{"formula": "tetragonal La3Ni2Ru", "sg": "P4/mmm", "case": "99Ru Mössbauer resonance", "xc": "r2SCAN", "Ru Mössbauer shift δ (w.r.t. Ru metal) [mm/s]": -0.04, "e²qQ for Ru [mm/s]": 0.23, "main component Vzz of the EFG tensor at Ru [×10²¹ V/m²]": 3.00, "η of the EFG at Ru": 0.00}